First-principles data

Q: What does HSE06 give for a film with its surfaces parallel to the (100) planes of SnTi5 (approximately 8 Å thick, with Zr on the outermost Ti sites)?
A: The density of electronic states g(E) within roughly 0.2 eV on either side of the Fermi level is 0.702 states/eV per atom.

Task: estimate the HSE06 result for a (110)-oriented surface of GaAgSr2 [P4/mmm, tetragonal] (film 10.8 angstroms in thickness) (remark: doubtful).
Answer: density of electronic states g(E) within roughly 0.2 eV on either side of the Fermi level 0.503 states/eV per atom

Task: estimate the PBEsol result for a (110)-oriented surface of Ni2PdCo3 [P4/mmm, tetragonal] (film 3.5 angstroms in thickness).
Answer: density of electronic states g(E) within roughly 0.2 eV on either side of the Fermi level 1.352 states/eV per atom, DOS spin polarization near EF -76.78 % and maximum local spin moment 1.957 μ_B

Task: estimate the PBEsol result for a (11-20)-oriented surface of Ni2RhTe6 [P-31m, trigonal] (film 10.1 angstroms in thickness).
Answer: density of electronic states g(E) within roughly 0.2 eV on either side of the Fermi level 0.582 states/eV per atom